Computed values

rev-vdW-DF2 predicts that SnBi2Te4 (I-4m2) (-0.5% uniaxial strain along [001]) has a V/N of 36.4 Å³ per atom. DFT-PBE predicts that Be2ZnCdO4 (Pm) (-1.5% uniaxial strain along [100]) has a calculated band gap of 1.53 eV.